{"compound": "pristine W(110)", "system": "reaction SiMe3(OMe) → SiMe3* + OMe* (SiMe3(OMe) = methoxytrimethylsilane), 1.13 nm² of surface per supercell", "method": "RPBE//r2SCAN+rVV10", "remark": "r2SCAN+rVV10 missed its lab check on barriers", "activation barrier from the adsorbed state [eV]": 0.82, "ΔE_TS (vs. separated reactants) [eV]": 1.25}
{"compound": "a-HfO2 (6.7 OH/nm²)", "system": "reaction Ru(PhEt)(Et-chd) → Ru(PhEt)* + Et-chd (Ru(PhEt)(Et-chd) = (1-ethyl-1,4-cyclohexadiene)(ethylbenzene)ruthenium), 1.19 nm² of surface per supercell", "method": "rev-vdW-DF2//r2SCAN+rVV10", "remark": "r2SCAN+rVV10 missed its lab check on barriers; a higher saddle may lie on the way; a lower path may exist; a structure isn't fully relaxed; crowded by its periodic images; one patch of a glass that a learned potential made; the saddle may be that of another motion", "activation barrier from the adsorbed state [eV]": 2.68}
{"compound": "low-quartz SiO2 (0001) surface covered with geminal silanols at 9.7 OH groups per nm²", "system": "etch step (*O)SiF3 + H2(g) → *OH + SiHF3(g) (H2 breaking the last Si-O back bond; once the site has reacted with 1 HF), simulation box with 1.44 nm² in-plane area", "method": "RPBE//r2SCAN+rVV10", "remark": "r2SCAN+rVV10 missed its lab check on barriers", "activation energy from the adsorbed state [eV]": 2.31, "transition state energy E_TS referenced to the free reactants [eV]": 2.32, "reverse activation energy relative to the adsorbed products [eV]": 1.99}
{"compound": "H-terminated Si(111) with one H per top-layer Si atom", "system": "etch step I(g) → I (on the site's own Ge), with the surface's Ge-I parted (the first reaction of I• near the Ge-Si back bond of (*Si)GeI3), periodic surface cell, 1.15 nm² in area", "method": "HSE06-D3(BJ)//r2SCAN+rVV10", "remark": "this method missed its lab check on barriers; a barrierless path may exist; another bond may react more easily; its electronic state is in doubt; semilocal DFT tends to lower or remove radicals' barriers", "activation energy from the adsorbed state [eV]": 0.98, "reverse activation barrier, E_a,rev [eV]": 1.01}